When TiMo2GaC2 (P63/mmc, #194) is calculated with DFT-r2SCAN, the real permittivity ε′ at 633 nm is 8.7 and the ε″(633 nm) is 20. We ran r2SCAN+rVV10 shifted to the HSE06 gap on ordered KSn0.5Ge0.5Cl3 (R3, #146) and found that its RI at 589 nm (polarization ⊥ c) is 1.97 and its real part of the refractive index for E ∥ c at 589 nm is 1.95. When K4Ce3ScS8 (R-3m, #166) is calculated with r2SCAN+rVV10, the average atomic basin volume of potassium from Bader analysis is 21.1 Å3, the average atomic basin volume of cerium from Bader analysis is 20.4 Å3, the average atomic basin volume of scandium from Bader analysis is 10.9 Å3 and the average atomic basin volume of sulfur from Bader analysis is 33.8 Å3. When Fr2GeSe4 (C2/m, #12) is calculated with r2SCAN+rVV10, the average atomic basin volume of francium from Bader analysis is 44.1 Å3, the average atomic basin volume of germanium from Bader analysis is 15.9 Å3 and the average atomic basin volume of selenium from Bader analysis is 38.0 Å3. When C8H20N6NiS2 (P-1, #2) is calculated with r2SCAN+rVV10 shifted to the HSE06 gap, the direct absorption edge (α = 1 μm⁻¹) is 3.72 eV, the calculated onset energy in excess of the band gap Eg is 0.10 eV, the direct absorption edge (α = 10 μm⁻¹) is 5.39 eV, the absorption coefficient at 589 nm from direct transitions is 0.00 per μm and the η_max of an ideal 0.5 μm thick solar cell (direct transitions only) is 0.4 %. When Np3Te4 (I-43d) is calculated with r2SCAN+rVV10, the net spin moment is 1.86 Bohr magnetons per atom. When YRuRhP2 (I-4m2, #119) is calculated with DFT-r2SCAN (remark: metallic, and in good metals electrons carry most of the heat), the bulk/shear modulus ratio is 1.78, the longitudinal acoustic velocity is 6.46 km s⁻¹, the transverse sound velocity is 3.66 km s⁻¹, the average sound velocity is 4.07 km s⁻¹, the Debye temperature (ΘD) is 487 K and the glass limit of κ_lat is 1.2 W m-1 K-1. When AuAs2 (Pnnm, #58) is calculated with DFT-r2SCAN, the Au 5d partial density of states at the Fermi level per eV per Au atom is 0.22, the As 4s partial density of states at the Fermi level per eV per As atom is 0.066 and the As 4p partial density of states at the Fermi level per eV per As atom is 0.42. When BaAu2Al (Pnma, #62) is calculated with DFT-r2SCAN, the optical absorption per unit volume of a small spherical particle in water between 400 and 700 nm is 27 μm²/μm³ and the optical absorption per unit volume of a small spherical particle in water between 700 and 1350 nm is 5.6 μm²/μm³. We ran DFT-r2SCAN on Sc2RhIrGa4 (Amm2, #38) and found that its 3d orbital population per Sc atom (occupied states) is 1.7, its EF-referenced center of mass of the occupied Sc 3d partial DOS is -2.14 eV, its 4d orbital population per Rh atom (occupied states) is 8.4, its EF-referenced center of mass of the occupied Rh 4d partial DOS is -2.65 eV, its 5d orbital population per Ir atom (occupied states) is 8.1 and its EF-referenced center of mass of the occupied Ir 5d partial DOS is -2.85 eV. When Y6PtS5 (C2/m, #12) is calculated with DFT-r2SCAN, the reflectivity at 450 nm is 26 %, the reflectivity at 550 nm is 51 %, the reflectivity at 633 nm is 58 % and the reflectivity at 650 nm is 57 %. When KTi2Br7 (P21/m, #11) is calculated with r2SCAN+U+rVV10, the K-site Vzz is 0.24 ×10²¹ V/m², the EFG asymmetry parameter η at the K site is 0.16, the absolute value of eQV_zz/h at the potassium nucleus is 0.352 MHz, the highest zero-field quadrupole resonance frequency of the K nuclei is 0.177 MHz, the Ti-site Vzz is 6.17 ×10²¹ V/m² and the EFG asymmetry parameter η at the Ti site is 0.04.